1. chalcopyrite ZnGeP2 in I-42d, -3% biaxial strain in the (001) plane: DFT-r2SCAN εzz (z normal to the (001) plane) 2.647 %
2. aluminum hafnium vanadium oxide (AlHf2VO8) in No. 82, +2.4% equibiaxial strain in (001): DFT-PBE εzz (z normal to the (001) plane) -1.922 %